At the r²SCAN level, sodium yttrium double carbonate (NaY(CO3)2) (R-3) shows a formation energy from the elements of -2.3 eV/atom.

At the r²SCAN level, KPt3IrO8 (R-3m) shows a density ρ of 7.37 g/cc, a decomposition energy (negative if stable) of 24 meV atom⁻¹ and a crystal binding energy relative to isolated atoms of 4.49 eV/atom.

At the GGA-PBE level, Ni2ZrTe2 (I-42d) shows a formation energy from the elements of -0.6 eV/atom.

At the GGA-PBE level, BAsO3 (P21/c) shows a formation energy from the elements of -1.8 eV/atom.

According to r²SCAN, ScIrGa (Pnma) has a compression modulus of 147 GPa.

According to r2SCAN+rVV10, K3CdTl5 (Cmcm) has a formation energy from the elements of -0.1 eV/atom.

According to r²SCAN, A-site-ordered BaNdMn2O6 has a compression modulus of 187 GPa.

At the r²SCAN level, RbK2Cu3P2 (R-3m) shows an atomic volume of 24 Å^3/atom.

According to r²SCAN, Gd2Mg2Ru (I4/mmm) has a formation energy from the elements of -0.2 eV/atom.

At the r²SCAN level, CsMgAuTe2 (Cmme) shows a magnetic moment per atom of 0.0 μB/atom.

According to r2SCAN+U+rVV10, Tl2NiCoCl6 (P21/m) (remark: the magnetic order is undecided) has a magnetic moment per atom of 0.0 μB/atom.

In the lab, BeF2 (P3121) shows a formation enthalpy of -1026.8 kJ/mol, or -3.5474 eV/atom (quartz type, 298 K). In the lab, BeF2 (phase not stated) shows a cohesive energy of 5.13 eV per atom (heats of formation). According to the RPA on formation and cohesion (on r2SCAN's orbitals), alpha-quartz beryllium difluoride (P3121) has an E_coh (RPA) of 5.02 eV/atom and an ACFDT-RPA formation energy of -3.48 eV/atom.

According to r2SCAN+U, CuMnVO4 (Imma) has a density ρ of 5.23 g/cc and a Fermi-level density of states of 0.148 per eV per atom.

According to spin-polarised G0W0@HSE06, Co2OCl2 (P-3m1) (start: HSE06) has an onset of empty d states above E_C in HSE06-based G0W0 of 0.00 eV.

According to r2SCAN+U+rVV10 fit to orders, Monte Carlo, RbCoO2 (I-42d) (transition: Néel) has a Néel temperature from energy mapping of 643 K.

According to r2SCAN+U, Na5Ni3F18 (C2) has a formation energy from the elements of -2.1 eV/atom.